{"compound": "amorphous phase of In-Ga-Zn-O with 1:1:4 cation stoichiometry", "system": "Zn atom (bonded to 4 O at 1.94 to 1.99 Å) (the higher in coupling of 2 such), defect-free, quenched sample 3", "method": "HSE06 on r2SCAN geometries", "remark": "such values missed their lab check; a learned potential made the glass", "C_Q(⁶⁷Zn) [MHz]": 15.8}
{"compound": "monoclinic Ga2O3", "system": "As_O defect, threefold (two tetrahedral Ga neighbors) O site, charge +1, no free-carrier scattering, 1e20 defects/cm³, averaged over directions", "method": "HSE06 (partly with r2SCAN force constants) + T-matrix and Boltzmann transport", "remark": "the same calculation in r2SCAN missed its lab check on dopants that give free carriers", "phonon thermal conductivity at 300 K with the defect's mass mismatch but unchanged force constants [W/m-K]": 15.4}
{"compound": "Cl/Si(100)-(2×1) at one Cl per dimer atom", "system": "reaction Ge2H6 → GeH2(GeH3)* + H* (opening one of the surface's Si-Si bonds), 1.18 nm² cell, gas at 10 Pa", "method": "transition-state theory on HSE06-D3(BJ)//r2SCAN+rVV10", "remark": "r2SCAN+rVV10 missed its lab check on sticking probabilities; a lower path may exist; the product can fall back, so it assumes a further step that takes 1 s; with estimated vibrations", "log10 of net reaction events per site per second at 150 °C, disregarding competing reactions": -21.6, "log10 of net reaction events per site per second at 250 °C, disregarding competing reactions": -17.6, "log10 of net reaction events per site per second at 350 °C, disregarding competing reactions": -16.5, "log10 of net reaction events per site per second at 450 °C, disregarding competing reactions": -16.0}
{"compound": "gaseous MoHF4⁻", "system": "triplet, anion of: tetrafluorohydridomolybdenum", "method": "B2GP-PLYP-D3(BJ)//ωB97X-D3(BJ)", "remark": "the singlet is spin-contaminated, so the true gap is probably about twice this", "S–T gap E_singlet − E_triplet (without ZPVE) [eV]": 0.42}
{"compound": "WO2(OH)(H2O)3⁺ (aq)", "system": "octahedral, singlet", "method": "B3LYP-D4/C-PCM with 12 explicit outer waters", "average W–O(oxo) bond length [Å]": 1.745, "mean W–O(hydroxo) distance [Å]": 1.877, "average W–OH₂ bond length [Å]": 2.189, "⟨nHB⟩ donated to outer-shell waters": 7, "average number of hydrogen bonds accepted from outer-sphere water molecules": 3.5}
{"compound": "a-SiO2 slab with 4.1 surface OH per nm²", "system": "reaction [C4H10O2Si]H* + Hf(NMe2)4 → [C4H10O2Si]Hf(NMe2)3* + HNMe2 (Hf(NMe2)4 = tetrakis(dimethylamido)hafnium) at a full inhibitor layer of butyltrihydroxysilane (bound by Si(nBu)(OH)3 + H* → SiC4H11O2* + H2O; 2.8 per nm²), less one molecule per cell,, 1.45 nm² cell", "method": "rev-vdW-DF2//r2SCAN+rVV10", "remark": "not checked against measurements; from a constrained structure, not a true saddle; one patch of a glass that a learned potential made; the slab has a lower form", "apparent barrier (transition state vs. separated reactants) [eV]": -0.92, "energy barrier with respect to the adsorbed state [eV]": 0.01}
{"compound": "rhombohedral ZrCl", "space_group": "R-3m", "method": "rev-vdW-DF2", "remark": "its phonons are doubtful", "maximum phonon frequency without LO-TO splitting [cm-1]": 317, "zero-point energy [eV/atom]": 0.035, "vibrational entropy S_vib(298 K), per mol f.u. [J/(mol K)]": 61.3}
{"compound": "isolated neutral N–Os diatomic system", "system": "lowest electronic state found, head-on collision, by centre-of-mass energy", "method": "scalar-relativistic Hartree-Fock", "remark": "not checked against measurements", "apsis of the collision at 300 eV [Å]": 0.665, "apsis of the collision at 1000 eV [Å]": 0.4642, "apsis of the collision at 3000 eV [Å]": 0.313}
{"compound": "isolated slab of 8 cation layers cleaved from bulk Fm-3m fluorite CeO2 parallel to (110)", "system": "with 2 × (O replaced by NH) on each face per 42 Å² cell", "method": "one-shot HSE06 on r2SCAN+rVV10 orbitals and geometries", "remark": "not checked against measurements; sensitive to the arrangement of H; the k-mesh can miss a band edge", "two-surface average ionization energy (IE) [eV]": 4.79}
{"compound": "wurtzite-structure AlN containing 16.7 at.% zinc and 16.7 at.% titanium relative to total cations", "system": "(0001) film at +1% biaxial strain, one quasi-random Al32Zn8Ti8N48 cell", "method": "r2SCAN+rVV10", "remark": "the same calculation in HSE06 missed its lab check", "calculated band gap (counting any defect levels) [eV]": 1.62}
{"compound": "P at the metal/ceramic-type coincidence boundary joining Rh(111) to the Si-terminated (111) face of 3C-SiC", "system": "substituting for Rh 2.7 Å from the interface plane, one solute atom per 0.75 nm², matched at 4:3 surface cells, rotated by 30°, SiC strained by 0.7% and 0.7%", "method": "r2SCAN", "remark": "not checked against measurements; an idealized interface, with no sites tried inside the SiC", "energy change on moving the solute from a substitutional site in bulk Rh to the segregation site [eV]": -0.36}
{"compound": "Au", "space_group": "Fm-3m", "system": "free-standing 3.1 nm thick (111) film, 13 atomic layers", "method": "PBEsol on rescaled r2SCAN geometries", "DOS at EF [states/(eV atom)]": 0.294}